Computed values

| compound | space group | system | theory | remark | result |
|---|---|---|---|---|---|
| C5H5NO3S | P2_1/c, monoclinic | at p = 3 GPa | rMS-RPBEl | - | theoretical smallest direct gap 3.066 eV |
| scandium arsenate (ScAsO4) | P2_1/c, monoclinic | - | HSE06 | - | theoretical smallest direct gap 3.801 eV |
| tetracyanoethylene (C6N4) | P-43m, cubic | - | r2SCAN+D4 | - | theoretical smallest direct gap 4.142 eV |
| GeSi5 | P2/c, monoclinic | under biaxial strain of +3% in the (001) plane, other dimensions fixed | LDA | - | theoretical smallest direct gap 0.323 eV |
| SrCaMg4Al4N8 | P1 | +2.25% biaxial strain in the (001) plane | vdW-DF2 | - | theoretical smallest direct gap 2.304 eV |
| ordered MoSe0.25Te1.75 | P3m1, trigonal | (0001) plane strained biaxially by -1.2% | LDA | - | theoretical smallest direct gap 0.890 eV |
| CdZn7O8 | P3m1 | +2% biaxial strain in the (11-20) plane, other dimensions held | SOGGA | doubtful: the gap is so narrow that the bands may be crossed or inverted | theoretical smallest direct gap 0.124 eV |
| ZrTiNi2Si2 | R3m | - | HSE06 | - | theoretical smallest direct gap 1.454 eV; shear modulus (Hill average) 97.72 GPa; Young's modulus (Hill average) 245.2 GPa; elastic constant C11 301.6 GPa; elastic constant C12 99.04 GPa; elastic constant C13 100.3 GPa |